According to r²SCAN, a Zn atom (bonded to 4 O; 3.84 Å from the defect) at an O vacancy holding one H (charge -1; as H on metal; the missing O was bonded to 4 In; nearest metals In at 1.9 Å, In at 2.0 Å, In at 2.3 Å, In at 2.9 Å and Zn at 3.7 Å) in amorphous In-Zn mixed oxide with a molar In-to-Zn ratio of 5:1 (remark: such values missed their lab check; a learned potential made the glass; it may ionize in a larger cell; metals trap two of the electrons, and in HSE06 such forms are almost never as stable as charge +1) has a ⁶⁷Zn quadrupole coupling C_Q (eQV_zz/h) of 23.7 MHz and a η<sub>Q</sub> of 0.61.
According to rev-vdW-DF2//r2SCAN+rVV10, the ligand transfer F* + SiCl4 → Cl* + SiFCl3, which hands Cl to a top Zr atom (originally bonded to 5 F and 3 O; already with 2 Cl in place of as many F) on fluorinated m-ZrO<sub>2</sub>(-111) with 18.0 F/nm² (1.33 nm² cell) (remark: not checked against measurements; the starting surface has a lower form; the surface is metastable, as it has a lower form) has an E<sub>ads</sub> before reaction (negative = bound) of -0.39 eV, an overall reaction energy, separated reactants to separated products of 0.29 eV, a reaction energy with products still adsorbed, relative to the separated reactants of 0.11 eV and a desorption energy (E<sub>des</sub>) of the gas-phase product of 0.18 eV.
At the HISS level, O_i near the interfaces of HfO<sub>2</sub> with a SiO<sub>2</sub> interlayer on Si(110) (7.1 Å into the Si from interface 1, the upper (110) face of Si against SiO2, bonded to 2 Si at charge 0, Fermi level at the VBM of Si, against O2 molecules) (remark: one site in one model; not checked against measurements) shows an E<sub>f</sub> (q = 0) of -2.95 eV.
According to PBE0-D3(BJ) on r2SCAN+rVV10 geometries, the reaction As-Se + HF → As-F + H-Se of one molecule with one As-Se bond in vitreous As<sub>2</sub>Se<sub>3</sub> (at one 2.43 Å bond picked for a low product, with the attacked As bonded to 3 Se, and the leaving Se to 2 As at an angle of 88° to the bond) (remark: barely checked against measurements; a learned potential made the glass; other bonds change too; probably about 0.2 eV too low, to judge by coupled cluster on molecules; the highest of 3 saddles) has a ΔE‡ (relative to the separated gas molecule and glass) of 1.25 eV and a reaction barrier measured from the molecule's most stable state beside the bond of 1.61 eV.
At the r2SCAN-D4/SMD//B3LYP-D4 level, the oxidation of the Ge–Si bond in GeH<sub>3</sub>-SiH<sub>3</sub> (a cluster model of SiGe) by aqueous H<sub>2</sub>O<sub>2</sub> in the presence of NH<sub>3</sub> (3 further explicit waters, etchant at 1 mol/L, its parts already together, multistep oxidation) (remark: this method missed its lab check; the change with temperature is unreliable; ωB97M-V's barriers for Ge and SiGe are far above those from measured etch rates) shows a log10(k<sub>Eyring</sub>/s⁻¹) per bond at 80 °C with 1 mol/L pre-associated etchant of 3.4.
According to r2SCAN-D4//ωB97X-D3(BJ), Rh(CH<sub>3</sub>O)F<sub>5</sub> + CH<sub>3</sub>OH → Rh(CH<sub>3</sub>O)<sub>2</sub>F<sub>4</sub> + HF (gas-phase protonolysis) (remark: the same calculation in ωB97M-V missed its lab check on activation energies; spin-contaminated; a ground state's spin is unsure) has a H(TS) − H(separated reactants) at 298 K on the quartet path of 23.7 kJ mol⁻¹.
At the harmonic transition-state theory on optB88-vdW//rev-vdW-DF2 level, the surface reaction BH<sub>3</sub>_ads → BH<sub>2</sub>_ads + H_ads on Ru(0001) with 6.9 × 10¹⁴ cm⁻² of preadsorbed Cl (1.02 nm² cell) (remark: the same calculation in rev-vdW-DF2 missed its lab check on clean surfaces' barriers; the saddle has no imaginary mode on a rigid slab; any barrier to entering the layer is left out; the saddle is mainly another motion than the bond's breaking) shows a log10(reaction probability per collision from the gas) at 300 °C, site blocking by the layer ignored of 0.0.
At the HSE06-D3(BJ)//r2SCAN+rVV10 level, the reaction ZnEt2 → ZnEt* + Et* (dissociative adsorption) on AlN(10-10) clean surface (0.93 nm² cell) (remark: not checked against measurements) shows an energy of reaction, from isolated reactants to product of -3.05 eV.
At the r2SCAN+rVV10//rev-vdW-DF2 level, the reaction SiHF* → SiF* + H* on Si-terminated ZrSi2(021) (axes c < a < b) (remark: not checked against measurements) shows a surface reaction energy ΔE, each adsorbate in its own cell of -0.66 eV.
According to DD-RSH-CAM, a B interstitial defect in Al<sub>4</sub>AsSb<sub>3</sub> (P-43m) (an ordered alloy) (remark: a lower state may be missing; this method missed its lab check) has a highest stable charge state of 1 e and a lowest stable charge state of -1 e.
According to r2SCAN+rVV10//rev-vdW-DF2, atomic H adsorbed on Co/Si-terminated CoSi(100) precovered with 3.2 Me-amd per nm² (1.56 nm² cell, Me-amd: N,N'-dimethylacetamidinate) (remark: the same calculation in rev-vdW-DF2 missed its lab check on clean surfaces; the layer rearranges into a lower form than its reference; the slab's lower magnetic state isn't used) has an energy of formation from H<sub>2</sub>(g) of -0.46 eV.
At the ωB97M-V//ωB97X-D3(BJ) level, gaseous CrCp(OH) (name: (cyclopentadienyl)(hydroxo)chromium) shows a Cr 3d contribution to the orbital occupied by the extra electron at the optimized anion geometry of 70 %, a C 2p contribution to the orbital occupied by the extra electron at the optimized anion geometry of 18 %, an O 2p contribution to the orbital occupied by the extra electron at the optimized anion geometry of 9 % and an excess-electron orbital RMS radius (optimised anion) of 1.5 angstrom.
According to PBEsol on HSE06 geometries, the C-vacancy pair (C<sub>N</sub>–V<sub>B</sub>) in hexagonal boron nitride (at the measured lattice, charge -1, spin 1/2, about C1 symmetry, nucleus: B with 3 N at 1.42 to 1.47 Å, 2.4 Å from the atom with the most spin) (remark: a lower, rearranged state exists) has an a<sub>iso</sub>(¹¹B) of -0.01 MHz, a dipolar hyperfine coupling T of ¹¹B (A∥ = a<sub>iso</sub> + 2T) of 2.00 MHz, a nuclear quadrupole coupling constant of ¹¹B of 3.42 MHz and a spin density integrated over the atom's Voronoi cell of 0.033 electrons.
At the r2SCAN+rVV10 level, an MFM capacitor at 0 V (ferroelectric: Pca21 Hf<sub>0.5</sub>Zr<sub>0.5</sub>O<sub>2</sub> (001), both electrodes: Co-terminated CoSi<sub>2</sub> (001)) (8 cation planes thick, ordered alloy, fluorite-type CoSi2 strained to fit the film, abrupt single-domain model, polarization counted from cubic fluorite) (remark: not checked against measurements; the electrode is strained by up to 5.1%) shows an electric field in the film perpendicular to the interfaces (positive in the polarisation direction) of 9.1 MV/cm.
According to PBEsol ΔSCF on r2SCAN+rVV10 geometries, a Si atom (in Cl2HSi; bonded to H and 2 Cl, and to O of the surface) of reacted SiHCl3 (split into Cl2HSi (on O and Ti) and Cl (on Ti)) on bare anatase TiO2(101) (coverage 0.86 per nm²) (remark: not checked against measurements; other products may be lower) has a Si 2p3/2 core-level shift relative to Si bonded to H and 3 Cl in gas-phase SiHCl<sub>3</sub> of -1.41 eV.
According to r2SCAN+rVV10 on rev-vdW-DF2 geometries, an ordered monolayer of the phosphonic acid C2H7O3P (R-PO(OH)2 → RPO3H* + ½ H2, R = ethyl) on bare Ag(111) surface (3.97 molecules per nm², 2 per cell) (remark: not checked against measurements) has a ΔE<sub>rxn</sub> per molecule (vs uncoated surface + gas, negative if favourable) of -1.52 eV and a bare-substrate work function of 4.55 eV.